With PBEsol on HSE06 geometries, we obtain for C on O's site next to Ti on Zr's site in monoclinic ZrO2 (P21/c) (charge -1, spin 1/2, on the O site with 4 Zr at a mean 2.21 Å, about C1 symmetry) (remark: this charge is never the stable one) a total spin-up minus spin-down population of the C atoms of 0.64 electrons, a total spin-up minus spin-down population of the O atoms of 0.24 electrons, a total spin-up minus spin-down population of the Ti atoms of -0.01 electrons and a total spin-up minus spin-down population of the Zr atoms of 0.13 electrons.
Calculations on a Ga atom (bonded to 3 N at 1.86 to 1.87 Å; 2.4 Å from the defect's centre; 3.4 Å into the GaN from the interface at the Ga face (0001) of GaN) at an N vacancy (charge +3; 4.2 Å into the GaN from the interface at the Ga face (0001) of GaN) in a stack of pseudomorphic Al0.25Ga0.75N/GaN(0001) with HSE06 ΔSCF (remark: atoms' shifts narrowly missed their lab check; one small model of the interface; the alloy is an ordered stand-in) yield a Ga 2p CLS vs. the mean BE in the defect-free GaN interior of 1.98 eV.
With HSE06, we obtain for a ruthenium-for-barium substitution in rhombohedral barium titanate (R3m) (remark: a further charge may be stable; the carriers may be the host's own; a charge may not be stable) a lowest stable charge state q of -3 e.
With PBEsol on r2SCAN geometries, we obtain for In migration by the interstitial mechanism in WC (P-6m2) (remark: not checked against measurements) a migration barrier within the (001) plane of 1.71 eV, a dissolution energy of In at the rate-limiting saddle point (reference: bulk indium) of 15.85 eV, a relative energy of the true interstitial configuration, referenced to the most stable configuration with the atom on a host site of 1.58 eV and an activation energy for migration as a true interstitial, with no stop on a host atom's site of 3.25 eV.
With HISS, we obtain for a defect pair of a silicon-for-zinc substitution and an oxygen monovacancy in ZnO (zinc oxide) (net spin 1 μB at charge +3 and 0 μB at charge +2) (remark: one charge is never the lowest (negative U); the pair isn't bound at some charges; such values missed their lab check) a ΔE_rel at q = +3, initial geometry q = +2 of 1.23 eV, a S_HR in charge state +3, from the geometry of charge state +2 of 64, an energy of the effective phonon mode at charge +3, 1D configuration coordinate for the +3/+2 transition of 17 meV, a ΔE_rel at q = +2, initial geometry q = +3 of 1.08 eV, a S_HR in charge state +2, from the geometry of charge state +3 of 42 and an energy of the effective phonon mode at charge +2, 1D configuration coordinate for the +3/+2 transition of 22 meV.
Calculations on a Ga vacancy with added 2 H near the interface of Al2O3 on As-terminated In0.5Ga0.5As(001) (5.4 Å into the In0.5Ga0.5As from interface 1, the upper As-terminated (001) face of In0.5Ga0.5As against Al2O3) with HISS (remark: one site in one model; the defect moves or rebonds away from this site; not checked against measurements) yield a binding energy of 2 H relative to free atoms (positive = bound), in charge state +1 before and after of 4.74 eV, a binding energy of 2 H relative to free atoms (positive = bound), in charge state 0 before and after of 5.66 eV, a binding energy of 2 H atoms with respect to free atoms, positive for bound, Fermi level at the In0.5Ga0.5As valence-band edge of 4.62 eV and a binding energy relative to 2 atomic H (positive if bound), Fermi level at the center of the In0.5Ga0.5As bandgap of 5.29 eV.
Calculations on Mo on Si's site at the perfect 60° dislocation in cubic Si (silicon) (Fd-3m) (Burgers vector 1/2⟨110⟩, line along ⟨110⟩, glide plane (111), core structure: glide set, with a 5/7 ring and its core atoms paired along the line, one defect per 15.4 Å of line) with HSE06 on r2SCAN geometries (remark: the same calculation in r2SCAN missed its lab check) yield an E_b to the dislocation (E_b > 0 attractive), E_F − E_VBM = 0.23 eV of 1.32 eV and an E_b to the dislocation (E_b > 0 attractive), E_F − E_VBM = 0.73 eV of 1.04 eV.
With HSE06 on r2SCAN geometries, we obtain for an O atom (bonded to 3 Ga; 3.50 Å from the defect) at an O vacancy holding one H (charge -1; as H on metal; the missing O was bonded to 1 Ga and 2 Zn; nearest metals Zn at 1.5 Å, Zn at 2.1 Å, Ga at 2.7 Å, Ga at 2.9 Å and Ga at 3.4 Å) in amorphous Ga-Zn-O with Ga:Zn = 1:1 (remark: such values missed their lab check; a learned potential made the glass; metals trap two of the electrons) a ¹⁷O NMR quadrupolar coupling parameter C_Q of 5.52 MHz.
Calculations on the reaction Sn* + 4 F* + 2 Hdmae(g) → Sn vacancy + SnF2(dmae)2(g) + 2 HF(g) (dmae = 2-dimethylaminoethoxide) at a top Sn atom (originally bonded to 6 F) on SnF4(001) (1.65 nm² cell) with HSE06-D3(BJ)//r2SCAN+rVV10 (remark: r2SCAN+rVV10 missed its lab check on which materials etch) yield a ΔE_rxn per atom removed (overall reaction) of 2.90 eV.
Calculations on the aqueous cleavage of the Si-O bond of Si-OH at a bridgehead of the cage Si(OSiH2O)3SiH (a cluster model of SiO2) by water (helped by H3PO4) (3 further explicit waters, etchant at 1 mol/L, associative path) with PBE0-D3(BJ)/SMD//B3LYP-D4 (remark: this method missed its lab check) yield a G_rel of the reactant complex (RC) at 25 °C, with the infinitely separated reactants set to zero of 11.1 kJ/mol, a Gibbs free energy change at 25 °C from the separated reactants to transition state 1 (Si-O bond-forming step) of 70.4 kJ/mol, a G_rel of the intermediate (adduct, 25 °C, separated reactants as reference) of 59.7 kJ/mol, a G(TS2) − ΣG(isolated reactants) for Si–O bond breaking with 2 H transfers at 25 °C of 73.0 kJ/mol and a relative Gibbs energy of the post-reaction complex (25 °C, separated reactants as zero) of 24.3 kJ/mol.
With r²SCAN, we obtain for a defect pair of a phosphorus-for-silicon substitution and an interstitial oxygen atom in beta-silicon nitride (net spin 0 μB at charge +1 and 1 μB at charge 0, in a metastable form at charge +1) (remark: it has rearranged away from the named sites; the pair isn't bound at some charges; one charge would lose its carrier to a band; such energies were too low in their lab check) an E_em^vert (e⁻ capture, initial q = +1) of 1.48 eV and an E_abs for hole photoemission to the valence band from q = +1 (vertical) of 3.51 eV.
With G0W0@ωB97X-D3(BJ)//ωB97X-D3(BJ), we obtain for gaseous Ti(NHMe)(NMe2)3 (name: tris(dimethylamido)(methylamido)titanium) (remark: not checked against measurements) an IE of occupied level 7, numbered from the top with degenerate levels merged of 12.8 eV, an IE of occupied level 8, numbered from the top with degenerate levels merged of 13.5 eV, an IE of occupied level 9, numbered from the top with degenerate levels merged of 13.7 eV, an IE of occupied level 10, numbered from the top with degenerate levels merged of 14.3 eV, an IE of occupied level 11, numbered from the top with degenerate levels merged of 14.7 eV and an IE of occupied level 12, numbered from the top with degenerate levels merged of 15.1 eV.
With DD-PBE0 on HSE06 geometries, we obtain for a defect pair of a zirconium-for-hafnium substitution and the oxygen self-interstitial in monoclinic hafnium oxide (P21/c) (charge +1, spin 1/2, about C1 symmetry, nucleus: Hf with 7 O at 2.05 to 2.26 Å, 3.22 Å from the atom with the most spin) (remark: this charge is never the stable one) a N↑ − N↓ in the atom's Voronoi cell of -0.002 electrons.
Calculations on the (001) surface of orthorhombic NiGe (nickel germanide) (Pnma) (MnP-type structure, axes b < a < c, 17.4 Å slab, cut between atomic planes 1.00 Å apart, with Ge outermost on both sides, reconstructed in a cell of 5.31 × 6.91 Å, for the Ni atom 0.81 Å below the outermost atom) with r²SCAN yield a Bader charge of -0.18 e and a minimum Ni-Ge distance of 2.289 Å.
Calculations on interstitial O near the interface of amorphous Al2O3 on β-Ga2O3(-201) (0.7 Å into the β-Ga2O3 from interface 1, bonded to 1 Al + 1 Ga + 1 O at charge +1, bonded to 3 Al at charge -2) with HISS (remark: one site in one model; the defect moves or rebonds away from this site; its depth differs with its charge; the same calculation in HSE06 missed its lab check) yield a defect effective U parameter centered on charge state 0 of 2.36 eV and a defect effective U parameter centered on charge state -1 of -0.66 eV.
Calculations on an arsenic-for-gallium substitution in GaP (gallium phosphide) (charge -1, spin 1/2, about C3v symmetry, nucleus: P with 4 Ga at 2.36 to 2.37 Å, 3.68 Å from the atom with the most spin, mean of 3 alike) with DD-PBE0 on HSE06 geometries (remark: a mean over unlike nuclei or directions) yield a N↑ − N↓ in the atom's Voronoi cell of 0.006 electrons.